Computed values

In3AlAsSb3 [Amm2], Pb substituting for Al, 1 in 4 / r2SCAN+SOC (remark: doubtful: it includes the strain energy of another functional's geometry) / ΔE_sub 1.28 eV
Pb7S3Se4 [#8], Te_Se center (site 1 of 4), 1 in 12 / SG4 (remark: doubtful: it includes the strain energy of another functional's geometry) / ΔE_sub 0.48 eV
InAl3N4 [#4], P_N center (site 1 of 4), 1 in 16 / DFT (LDA) (remark: doubtful: it includes the strain energy of another functional's geometry) / ΔE_sub 3.77 eV
Rb2CuBr3 [#62], Cl_Br center (site 1 of 3), 1 in 24 / GAM (remark: doubtful: it includes the strain energy of another functional's geometry) / ΔE_sub -0.31 eV
SrCa2Cu2 [P4/mbm], La substituting for Sr, 1 in 6 / DFT-HSE06 (remark: doubtful: it includes the strain energy of another functional's geometry) / ΔE_sub -0.20 eV
BaLa5Sb6 [C2/m], K substituting for La (site 3 of 3), 1 in 15 / SevenNet-0 (machine-learned potential) / ΔE_sub 2.51 eV
Hg3SSe2 [#8], Cd_Hg center (next to 1 S and 3 Se), 1 in 18 / MS-PBEl (remark: doubtful: it includes the strain energy of another functional's geometry) / ΔE_sub -0.82 eV
Nb2In [I4/mmm], V substituting for Nb, 1 in 18 / r2SCAN+rVV10 / ΔE_sub 0.29 eV
Zr6IrSn2 [#189], Sb_Sn center, 1 in 6 / DFT-r2SCAN / ΔE_sub -0.67 eV
K2AuP [#63], Pb_Au center, 1 in 8 / DFT-r2SCAN (remark: doubtful) / ΔE_sub 1.75 eV
B1 ScN, Se_Sc center, 1 in 27 / MACE-MPA-0 (machine-learned potential) / ΔE_sub 9.12 eV
Bi2TiO5 [#36], S_O center (1-fold site), 1 in 20 / DFT-HSE06 / ΔE_sub 2.58 eV
MgHg3Se4 [#215], Bi_Se center, 1 in 16 / PET-MAD-S 1.6 (machine-learned potential) / ΔE_sub 1.85 eV
NbRhAs2 [#62], Au_Rh center, 1 in 8 / WC (remark: doubtful: it includes the strain energy of another functional's geometry) / ΔE_sub 1.21 eV
Mg5Ni [P-62m], Pt substituting for Ni, 1 in 6 / DFT (LDA) (remark: doubtful: it includes the strain energy of another functional's geometry) / ΔE_sub -2.06 eV
Ti4AgIn3 [#69], Zn_In center (next to 4 Ag and 8 Ti), 1 in 12 / DFT-PBEsol / ΔE_sub 0.33 eV